Computed values

orthorhombic Cl4FH3K2V2 [Fmmm] / GGA-PBEsol / avg. distance from H to its 2 NNs: 1.824 Å